Simulation summary

compound, space group, case, method, remark, ⁹¹Zr anisotropic hyperfine coupling constant b (A∥ = a + 2b) [MHz]
monoclinic zirconia, P2₁/c, "Ge-Sc pair (GeZr–ScZr), charge 0, spin 1/2, about C1 symmetry, nucleus: Zr with 7 O at 2.04 to 2.33 Å, 2.17 Å from the atom with the most spin", DD-PBE0 on HSE06 geometries, "a lower, rearranged state exists; the isotropic part lacks core polarization", -0.74
ordered Hf₀.₅Zr₀.₅O₂, Pc, "Al-Y pair (AlZr–YHf), polar orthorhombic phase, Hf and Zr in alternate (001) planes, charge -1, spin 1/2, about C1 symmetry, nucleus: Zr with 7 O at 2.02 to 2.40 Å, 2.4 Å from the atom with the most spin", PBEsol on HSE06 geometries, this charge is never the stable one; the isotropic part lacks core polarization, -0.26